DFT results

HSE run on BaAg2SiSe4 in I-42m finished: theoretical band gap = 1.25 eV [experiment: band gap = 1.83 eV (tetragonal)]
HSE run on LiAl3SiB2O10 in P2_1 finished: theoretical band gap = 8.59 eV
HSE run on AgZn2GaS4 in I-42m finished: theoretical band gap = 2.65 eV
HSE run on CsCuThSe2S in Cmcm finished: theoretical band gap = 2.69 eV
r2SCANh run on In12Ga11Si2P23 in P1 finished: theoretical band gap = 1.72 eV
HSE run on CdHPO3 in R-3 finished: theoretical band gap = 5.30 eV
HSE run on ThB2O5 in P3121 finished: theoretical band gap = 6.79 eV
G0W0 with spin-orbit coupling run on CdGa2SnN4 in I-4 finished: theoretical band gap = 1.41 eV
HSE run on Ca7BeNb8F48 in P1 finished: theoretical band gap = 0.64 eV
G0W0 with spin-orbit coupling run on ScWN3 in R3c finished: theoretical band gap = 2.20 eV
G0W0 with spin-orbit coupling run on LiZnTaO4 in Imma finished: theoretical band gap = 4.28 eV
r2SCAN+rVV10 run on Cs2AsP2 in Fmmm finished: theoretical band gap = 0.82 eV
HSE run on Cs2NiTe2S in P1 finished: theoretical band gap = 1.77 eV
HSE run on Li2Ga2Ge2Si8Se3 in P-3m1 finished: theoretical band gap = 0.07 eV
r²SCAN run on TaW2MoTcO15 in R3c finished: theoretical band gap = 1.61 eV
HSE run on Rb2Zn2ThSeS4 in C2/m finished: theoretical band gap = 2.02 eV